## the reaction Mo(CH3C(O)CC(CH3)O)(acac)* → Mo(acac)* + CH3C(O)CC(CH3)O* on Mo(110), acac: acetylacetonate
RPBE//rev-vdW-DF2 results
remark: the barrier may be too low, as DFT didn't follow the whole path; the barrier may be far too high, as the path may not begin at the reactant's lowest pose; DFT didn't follow the whole path
energy barrier for the surface reaction from the adsorbed initial state: 1.63 eV

## the reaction Rh(cyclo[CH2CH2CHCHCH2CHCHCH])(acac)* → Rh(acac)* + cyclo[CH2CH2CHCHCH2CHCHCH]* on Rh(211), acac: acetylacetonate
r2SCAN+rVV10//rev-vdW-DF2 results
remark: the same calculation in rev-vdW-DF2 missed its lab check; the slab's lower magnetic state isn't used
energy barrier for the surface reaction from the adsorbed initial state: 0.52 eV

## the reaction AlH3(N(CH3)3)* → AlH2(N(CH3)3)* + H* on Ru(0001)
rev-vdW-DF2 results
remark: this method missed its lab check; it probably has a faster way to split
energy barrier for the surface reaction from the adsorbed initial state: 0.10 eV
transition-state level on the energy profile, with the gas-phase reactant as zero: -4.06 eV

## surface reaction CH3O_ads → CH3_ads + O_ads on single-crystal W(110)
RPBE//rev-vdW-DF2 results
energy barrier for the surface reaction from the adsorbed initial state: 1.08 eV

## N(CH3)2 ligand dissociation on Al/Ni-terminated NiAl(110) (Al(N(CH3)2)Cl* → AlCl* + N(CH3)2*)
r2SCAN+rVV10//rev-vdW-DF2 results
remark: the same calculation in rev-vdW-DF2 missed its lab check
energy barrier for the surface reaction from the adsorbed initial state: 1.13 eV

## the reaction C2H4* → 2 CH2* on Si-terminated tetragonal MoSi2(112)
RPBE//rev-vdW-DF2 results
energy barrier for the surface reaction from the adsorbed initial state: 1.66 eV
transition-state level on the energy profile, with the gas-phase reactant as zero: 0.95 eV

## reaction MeCpH* → (MeCp)* + H* on Ir(211), MeCpH: 1-methylcyclopentadiene
rev-vdW-DF2 results
remark: this method missed its lab check
energy barrier for the surface reaction from the adsorbed initial state: 0.70 eV
transition-state level on the energy profile, with the gas-phase reactant as zero: -2.70 eV

## decomposition of adsorbed Mo(NH3)(CO)3 to adsorbed Mo(NH3)(CO)2 and CO over the Mo/N-terminated (001) surface of β-Mo2N
rev-vdW-DF2 results
remark: this method missed its lab check; only an estimate, as no saddle converged
energy barrier for the surface reaction from the adsorbed initial state: 0.24 eV

## elementary step CCCC_ad → 2 C2_ad on Al-terminated Al3Ta(110)
RPBE//rev-vdW-DF2 results
energy barrier for the surface reaction from the adsorbed initial state: 0.73 eV

## surface decomposition of WOCl2* to WCl2* + O* on the Si termination of tetragonal-phase WSi2(112)
optB88-vdW//rev-vdW-DF2 results
remark: the same calculation in rev-vdW-DF2 missed its lab check
energy barrier for the surface reaction from the adsorbed initial state: 0.60 eV

## BHOC(CH3)(CHC(CH3)(O))* → BOC(CH3)(CHC(CH3)(O))* + H* on Co(0001)
rev-vdW-DF2 results
remark: this method missed its lab check
energy barrier for the surface reaction from the adsorbed initial state: 0.33 eV

## CCCC* ⟶ CCC* + C* dissociation on the Si-terminated (111) facet of TiSi2 (C54 phase)
r2SCAN+rVV10//rev-vdW-DF2 results
remark: the same calculation in rev-vdW-DF2 missed its lab check; the surface itself rearranges
energy barrier for the surface reaction from the adsorbed initial state: 1.12 eV